DFT results

FeInRh2 (No. 225), (110) face, 4.4 Å slab
functional: HSE
near-Fermi-level density of states (DOS, window half-width ≈ 0.2 eV): 0.356 states/eV per atom
spin polarization ratio near the Fermi energy: -16.76 %
largest single-site spin moment (m_max): 3.687 μB

NiRh4Si2 (No. 166), Al(Si), on 1 of 8 sublattice sites
functional: HSE
remark: doubtful: it includes the strain energy of another functional's geometry
substitutional energy: -1.72 eV

AuNiPt4 (No. 123), (101) face, 10.7 Å slab
functional: HSEsol
calculated energy band gap: 0.00 eV

B6Ba2O12Pb (No. 148), V(O)^× (next to 1 B), periodic cell with 42 atoms
functional: HSE
calculated largest Eg near the Fermi energy: 3.464 eV
calculated electronic gap between occupied and empty levels: 3.464 eV

In2Al3P5 (R3m), (11-20) surface, 8.0 Å film
functional: GGA-PBEsol
E_surf: 0.79 J/m2

Ta2Mo2SSe7 (Pm)
functional: r2SCAN+D3(BJ)
near-Fermi-level density of states (DOS, window half-width ≈ 0.4 eV): 0.492 states/eV per atom

AgIn2PSe2 (I-4m2), (100) surface, 6.3 Å film
functional: GGA-PBEsol
WF: 4.63 eV

CoHf2Zr (No. 36)
functional: HSE12s
near-Fermi-level density of states (DOS, window half-width ≈ 0.4 eV): 0.853 states/eV per atom
Zr3Co–Hf3Co mixing energy (Cmcm endmembers as reference): -3.092 meV per atom

Al3Ga2InP4Sb2 (No. 1)
functional: PET-OMAD-S+D3(BJ) (machine-learned potential)
Voigt–Reuss–Hill shear modulus: 34.66 GPa
Young's modulus E in the Hill approximation: 89.30 GPa
max. Γ phonon freq. (computed cell): 438.9 1/cm
InGa2Al3Sb6–InGa2Al3P6 mixing energy (R3 endmembers as reference): 27.48 meV per atom
νH: 0.288
empirical-model Hv: 5.233 GPa

In2P2Sr (No. 166), Sn(P), on 1 of 14 sublattice sites
functional: GGA-PBEsol
calculated electronic gap between occupied and empty levels: 0.000 eV

AsFrLi2 (No. 59), (010) face, 7.0 Å slab
functional: HISS
calculated minimum vertical band gap: 1.510 eV

L12 Ni3Si, Mg(Si), on 1 of 8 sublattice sites
functional: HISS
near-Fermi-level density of states (DOS, window half-width ≈ 0.4 eV): 0.508 states/eV per atom

CFe2Sn2Y2 (No. 12), (010) face, 6.1 Å slab
functional: r²SCAN
magnetization M: 0.68 μ_B/atom

AlSc3Te6 (No. 148)
functional: SevenNet-l3i5 (machine-learned potential)
formation energy from the elements: -1.02 eV per atom

Ru3ScSn2 (No. 164), (10-10) face, 11.7 Å slab
functional: r²SCAN
E_surf: 2.10 J/m2

AlB3In2P3Sb3 (No. 157)
functional: PBEsol+D3
V/N: 20.7 Å³/atom